Relaxed structures from a DFT study of the reaction SiH3N(CH3)2* → SiH2N(CH3)2* + H* on Si-terminated IrSi(011) (axes b < a < c) precovered with 5.1 F per nm²

They can include metastable forms and reference structures, such as a clean host or a free molecule. Learned potentials proposed many of the starting structures, and made any amorphous part.

A slab (F8Ir48Si48), relaxed in rev-vdW-DF2 with the first 48 atoms held:
104
Lattice="13.176 0 0 -5.5698 11.9409 0 0 0 25" pbc="T T F"
Si 6.923 2.416 6
Si -0.296 2.818 6
Si 2.237 5.401 6
Si 8.194 5.803 6
Si -2.449 8.386 6
Si 3.507 8.788 6
Si 6.04 11.371 6
Si -1.179 11.774 6
Ir 0.398 0.6 6.788
Ir 4.62 2.107 6.788
Ir 8.888 3.585 6.788
Ir -0.066 5.092 6.788
Ir 4.201 6.571 6.788
Ir 8.423 8.078 6.788
Ir -0.485 9.556 6.788
Ir 3.737 11.063 6.788
Ir 6.696 0.194 7.05
Ir 10.963 1.672 7.05
Ir 2.009 3.179 7.05
Ir 6.277 4.657 7.05
Ir -2.677 6.164 7.05
Ir 1.59 7.643 7.05
Ir 5.812 9.15 7.05
Ir -3.096 10.628 7.05
Si 2.703 0.961 7.837
Si 8.66 1.364 7.837
Si 11.193 3.947 7.837
Si 3.973 4.349 7.837
Si 6.506 6.932 7.837
Si -0.713 7.334 7.837
Si 1.82 9.917 7.837
Si 7.777 10.319 7.837
Si 12.434 0.724 8.916
Si 5.215 1.126 8.916
Si 7.747 3.709 8.916
Si 0.528 4.111 8.916
Si 3.061 6.694 8.916
Si 9.018 7.096 8.916
Si -1.625 9.68 8.916
Si 4.331 10.082 8.916
Ir 10.131 0.415 9.704
Ir 1.222 1.894 9.704
Ir 5.444 3.401 9.704
Ir 9.712 4.879 9.704
Ir 0.758 6.386 9.704
Ir 5.025 7.864 9.704
Ir -3.929 9.371 9.704
Ir 0.339 10.849 9.704
Ir 7.506 1.5 9.879
Ir -1.372 2.959 9.879
Ir 2.82 4.485 9.879
Ir 7.118 5.944 9.879
Ir -1.867 7.471 9.879
Ir 2.431 8.929 9.879
Ir 6.623 10.456 9.879
Ir -2.255 11.914 9.879
Si 3.505 2.267 10.702
Si 9.504 2.642 10.701
Si -1.18 5.252 10.701
Si 4.817 5.628 10.701
Si 7.309 8.239 10.699
Si 0.132 8.613 10.702
Si 2.622 11.222 10.702
Si -4.555 11.598 10.702
Si 0.128 2.09 11.93
Si 6.084 2.491 11.931
Si 8.617 5.072 11.931
Si 1.399 5.477 11.931
Si 3.931 8.059 11.932
Si -3.287 8.462 11.931
Si -0.755 11.045 11.931
Si 5.202 11.447 11.931
Ir 6.852 0.261 12.483
Ir 10.959 1.841 12.482
Ir 2.166 3.246 12.483
Ir 6.271 4.826 12.481
Ir -2.521 6.23 12.48
Ir 1.586 7.812 12.483
Ir 5.969 9.216 12.48
Ir -3.101 10.797 12.483
Ir 4.161 1.309 12.714
Ir 8.359 2.831 12.713
Ir -0.525 4.294 12.714
Ir 3.672 5.817 12.715
Ir 7.965 7.278 12.71
Ir -1.014 8.802 12.714
Ir 3.279 10.265 12.715
Ir 7.476 11.788 12.716
Si 9.053 0.615 13.587
Si 1.86 1.001 13.588
Si 4.367 3.601 13.587
Si 10.35 3.984 13.586
Si -0.322 6.586 13.586
Si 5.665 6.97 13.585
Si 8.168 9.57 13.585
Si 0.977 9.957 13.587
F 9.215 0.59 15.184
F 1.768 1.136 15.185
F 4.529 3.574 15.184
F 10.256 4.122 15.183
F -0.16 6.559 15.183
F 5.575 7.106 15.182
F 8.332 9.538 15.181
F 0.884 10.092 15.184
